Computed values

Q: What does r2SCAN give for Cu9Au2Ge (No. 123)?
A: The average interband ε₂ between 800 and 2500 nm is 28.

Task: estimate the r2SCAN result for LaRhCu (No. 187).
Answer: average interband ε₂ between 800 and 2500 nm 24

Q: What does r2SCAN give for Ba5Ge2Si (No. 140)?
A: The average interband ε₂ between 800 and 2500 nm is 12.

Q: What does r2SCAN give for Mg2ZrRh4Ga (No. 123)?
A: The average interband ε₂ between 800 and 2500 nm is 27.

Q: What does r2SCAN give for Fe6RhPt (No. 123)?
A: The average interband ε₂ between 800 and 2500 nm is 40.

Task: estimate the r2SCAN result for Sc2ZrCo (No. 63).
Answer: average interband ε₂ between 800 and 2500 nm 37

Task: estimate the r2SCAN result for SrCu2SiP (No. 107).
Answer: average interband ε₂ between 800 and 2500 nm 6.5

Q: What does r2SCAN give for Ti4SnC2P (No. 187)?
A: The average interband ε₂ between 800 and 2500 nm is 31.

Q: What does r2SCAN give for Tb2Ni3Si5 (No. 72)?
A: The average interband ε₂ between 800 and 2500 nm is 36.

Task: estimate the r2SCAN result for RhPt2Cu (R-3m).
Answer: average interband ε₂ between 800 and 2500 nm 75

Task: estimate the r2SCAN result for LuNi2SiH (No. 63).
Answer: average interband ε₂ between 800 and 2500 nm 14

Task: estimate the r2SCAN result for Li2AgPb (No. 216).
Answer: average interband ε₂ between 800 and 2500 nm 11

Task: estimate the r2SCAN result for Y2CuIn (P4/mmm).
Answer: average interband ε₂ between 800 and 2500 nm 19

Q: What does r2SCAN give for Y2B5 (No. 14)?
A: The average interband ε₂ between 800 and 2500 nm is 27.

Task: estimate the r2SCAN result for TiIrSn (No. 62).
Answer: average interband ε₂ between 800 and 2500 nm 25

Task: estimate the r2SCAN result for Pt2AuAl2 (No. 127).
Answer: average interband ε₂ between 800 and 2500 nm 27

Task: estimate the r2SCAN result for TiW3P4 (No. 6).
Answer: average interband ε₂ between 800 and 2500 nm 33

Q: What does r2SCAN give for MoCoNi2 (No. 119)?
A: The average interband ε₂ between 800 and 2500 nm is 48.

Q: What does r2SCAN give for Y2Zr3Si4 (No. 14)?
A: The average interband ε₂ between 800 and 2500 nm is 28.

Q: What does r2SCAN give for Sc4PTe2S (No. 10)?
A: The average interband ε₂ between 800 and 2500 nm is 13.

Q: What does r2SCAN give for Zr6NiAs2 (No. 189)?
A: The average interband ε₂ between 800 and 2500 nm is 36.

Q: What does r2SCAN give for NbPdB (No. 63)?
A: The average interband ε₂ between 800 and 2500 nm is 31.

Q: What does r2SCAN give for Yb3Ge8 (No. 2)?
A: The average interband ε₂ between 800 and 2500 nm is 27.

Q: What does r²SCAN+rVV10 give for Hf3Po2 (No. 139)?
A: The average interband ε₂ between 800 and 2500 nm is 8.6.